1. SiGe₈C₇ (P3m1): PET-MAD-S 1.6 (machine-learned potential) (remark: doubtful: it includes the strain energy of another functional's geometry) formation energy 0.62 eV per atom
2. HfPt₂Se₃Te₃ (Cm): r2SCAN+rVV10 (remark: doubtful: it includes the strain energy of another functional's geometry) formation energy -0.62 eV per atom
3. La3Fe2Ge2 (Immm): DFT-r2SCAN formation energy -0.30 eV per atom
4. Fe₅CoPt₄ (Cmmm): DFT-PBEsol formation energy -0.16 eV per atom
5. Co₇Ni (Fm-3m): DFT-PBEsol formation energy 0.01 eV per atom
6. WCu₈ (I4/mmm): DFT-PBEsol formation energy 0.20 eV per atom
7. ZnPbSn₂O₆ (R3): MACE-MPA-0 (machine-learned potential) formation energy -1.55 eV per atom
8. Ti₅C₂N₃ (Immm): DFT-PBEsol formation energy -1.55 eV per atom
9. Fe₃Co₄Si₂ (P-3m1): DFT-r2SCAN (remark: doubtful: it includes the strain energy of another functional's geometry) formation energy -0.33 eV per atom
10. PbMnC₂O₆ (R-3m): optB88-vdW (remark: doubtful: it includes the strain energy of another functional's geometry) formation energy -1.53 eV per atom
11. TaRu₅CoAl₅ (I-4m2): PET-OMat-S (machine-learned potential) formation energy -0.66 eV per atom
12. Fe₂ZnAl (I4/mmm), FM: BEEF-vdW formation energy -0.12 eV per atom
13. C₆H₄BCl₃N₂Se (C2/m): rVV10 formation energy -0.27 eV per atom
14. In₇NP₆ (R3m): vdW-DF2 (remark: doubtful: it includes the strain energy of another functional's geometry) formation energy -0.06 eV per atom
15. PdNiGe2 (P4mm): RPA@r2SCAN formation energy -0.22 eV per atom
16. Re₃S₅Se (P3m1): rev-vdW-DF2 (remark: doubtful: it relaxed to a cell whose proportions differ from the given one's by over 8%) formation energy -0.34 eV per atom
17. W₃OsS₄ (P-1): r2SCAN+rVV10 (remark: doubtful: it includes the strain energy of another functional's geometry) formation energy -0.29 eV per atom
18. WMoAuAl5 (Pmm2): DFT-HSE06 formation energy -0.31 eV per atom
19. ReFe₂Si₃ (Cmmm): DFT-r2SCAN (remark: doubtful) formation energy -0.09 eV per atom
20. Co₄AgCu (Amm2): DFT-r2SCAN formation energy 0.25 eV per atom
21. CaScCuS₃ (Cmcm): DFT-r2SCAN formation energy -1.82 eV per atom
22. Tl₂HCl (P4/mmm): DFT-HSE06 formation energy -0.20 eV per atom
23. CsNaTlPO₄ (I-4): DFT-r2SCAN formation energy -2.11 eV per atom
24. ZrGaSn₂ (I4/mmm): DFT-r2SCAN formation energy -0.20 eV per atom
25. Cu7In (Fm-3m): rVV10 (remark: doubtful: it includes the strain energy of another functional's geometry) formation energy 0.08 eV per atom
26. Fe₂Mn (C2/m): DFT-HSE06 (remark: doubtful: it includes the strain energy of another functional's geometry) formation energy 0.75 eV per atom
27. Ti2CoNiSi2 (R3m): RPA@r2SCAN formation energy -0.26 eV per atom
28. Mg₃Sb₂O₈ (Cmce): WC (remark: doubtful: it includes the strain energy of another functional's geometry) formation energy -1.90 eV per atom
29. CdSiCl₆ (R-3): r2SCAN-L formation energy -1.11 eV per atom
30. Mn₂Mo (P6₃/mmc): DFT-PBEsol formation energy -0.12 eV per atom
31. Zr4N4AtI3 (P-1): PET-MAD-S 1.6+D3(BJ) (machine-learned potential) formation energy -1.76 eV per atom
32. PbBeZn₂Te₄ (P3m1): DFT-r2SCAN formation energy -0.40 eV per atom